With r2SCAN, we obtain for SrIr2Al10 (Cmcm) a unscreened plasma energy of free electrons of 2.61 eV, a least unscreened plasma energy over polarisations of 2.47 eV, a lowest plasmon of 16.69 eV, a sunlight absorbed by an opaque piece of 41 %, a daylight through a 10 nm film of 12 % and a width of hyperbolic range of 0.00 eV. With r2SCAN, we obtain for Mg2Si (P4/nmm) a unscreened plasma energy of free electrons of 3.92 eV, a least unscreened plasma energy over polarisations of 2.89 eV, a lowest plasmon of 0.99 eV, a width of clear window above plasmon of 0.00 eV, a sunlight absorbed by an opaque piece of 50 % and a daylight through a 10 nm film of 12 %. With r2SCAN, we obtain for Hf2ZrGaN (Cmcm) a unscreened plasma energy of free electrons of 4.12 eV, a least unscreened plasma energy over polarisations of 2.39 eV, a lowest plasmon of 16.62 eV, a sunlight absorbed by an opaque piece of 48 %, a daylight through a 10 nm film of 28 % and a width of hyperbolic range of 0.00 eV. With r2SCAN, we obtain for BaNi2Ga2 (Fddd) a unscreened plasma energy of free electrons of 3.43 eV, a least unscreened plasma energy over polarisations of 3.37 eV, a lowest plasmon of 11.44 eV, a plasmonic quality −ε1/ε2 at 633 nm of 0.50, a sunlight absorbed by an opaque piece of 42 % and a daylight through a 10 nm film of 42 %. With r2SCAN, we obtain for La5NiSn2 (Pbam) a unscreened plasma energy of free electrons of 1.73 eV, a least unscreened plasma energy over polarisations of 1.11 eV, a lowest plasmon of 12.01 eV, a sunlight absorbed by an opaque piece of 47 %, a daylight through a 10 nm film of 28 % and a width of hyperbolic range of 0.00 eV. Calculations on MgPdAl (Pbcm) with r2SCAN yield a unscreened plasma energy of free electrons of 5.02 eV, a least unscreened plasma energy over polarisations of 3.77 eV, a lowest plasmon of 15.60 eV, a plasmonic quality −ε1/ε2 at 633 nm of 0.62, a sunlight absorbed by an opaque piece of 31 % and a daylight through a 10 nm film of 28 %. With r2SCAN, we obtain for Ca2IrC (P4/mmm) a unscreened plasma energy of free electrons of 4.17 eV, a least unscreened plasma energy over polarisations of 2.07 eV, a lowest plasmon of 13.53 eV, a sunlight absorbed by an opaque piece of 58 %, a daylight through a 10 nm film of 57 % and a width of hyperbolic range of 0.00 eV. Calculations on Zr3IrPdAuZn3 (P-6) with r2SCAN yield a unscreened plasma energy of free electrons of 3.21 eV, a least unscreened plasma energy over polarisations of 2.39 eV, a lowest plasmon of 13.55 eV, a sunlight absorbed by an opaque piece of 42 %, a daylight through a 10 nm film of 18 % and a width of hyperbolic range of 0.00 eV. With r2SCAN, we obtain for ZrIn3 (I4/mmm) a unscreened plasma energy of free electrons of 4.48 eV, a least unscreened plasma energy over polarisations of 4.23 eV, a lowest plasmon of 12.84 eV, a sunlight absorbed by an opaque piece of 44 %, a daylight through a 10 nm film of 11 % and a width of hyperbolic range of 0.00 eV. With r2SCAN, we obtain for Ta4VW5 (P4/mmm) a unscreened plasma energy of free electrons of 7.43 eV, a least unscreened plasma energy over polarisations of 6.87 eV, a plasmonic quality −ε1/ε2 at 633 nm of 0.14, a sunlight absorbed by an opaque piece of 35 %, a daylight through a 10 nm film of 24 % and a width of hyperbolic range of 0.00 eV. With r2SCAN, we obtain for PdCu4Zn (C2/m) a unscreened plasma energy of free electrons of 7.08 eV, a least unscreened plasma energy over polarisations of 6.10 eV, a plasmonic quality −ε1/ε2 at 633 nm of 1.0, a sunlight absorbed by an opaque piece of 25 %, a daylight through a 10 nm film of 34 % and a width of hyperbolic range of 0.00 eV. Calculations on ScZrRu2 (Fm-3m) with r2SCAN yield a unscreened plasma energy of free electrons of 5.91 eV, a lowest plasmon of 11.71 eV, a sunlight absorbed by an opaque piece of 45 %, a daylight through a 10 nm film of 25 % and a mean interband ε2 from 800 to 2500 nm of 18. With r2SCAN, we obtain for Mg2Ag5Au5 (C2/m) a unscreened plasma energy of free electrons of 6.92 eV, a least unscreened plasma energy over polarisations of 6.51 eV, a plasmonic quality −ε1/ε2 at 633 nm of 3.4, a sunlight absorbed by an opaque piece of 17 %, a daylight through a 10 nm film of 48 % and a width of hyperbolic range of 0.00 eV. With r2SCAN, we obtain for Hf6PtIn2 (P-62m) a unscreened plasma energy of free electrons of 3.80 eV, a least unscreened plasma energy over polarisations of 1.77 eV, a lowest plasmon of 14.73 eV, a sunlight absorbed by an opaque piece of 46 %, a daylight through a 10 nm film of 24 % and a width of hyperbolic range of 0.00 eV. Calculations on Ta3W2Mo (Cmmm) with r2SCAN yield a unscreened plasma energy of free electrons of 7.48 eV, a least unscreened plasma energy over polarisations of 7.18 eV, a lowest plasmon of 15.05 eV, a plasmonic quality −ε1/ε2 at 633 nm of 0.21, a sunlight absorbed by an opaque piece of 35 % and a daylight through a 10 nm film of 28 %. With r2SCAN, we obtain for LaRh2Cu3 (P6/mmm) a unscreened plasma energy of free electrons of 3.14 eV, a least unscreened plasma energy over polarisations of 3.00 eV, a lowest plasmon of 7.35 eV, a plasmonic quality −ε1/ε2 at 633 nm of 0.40, a sunlight absorbed by an opaque piece of 36 % and a daylight through a 10 nm film of 23 %.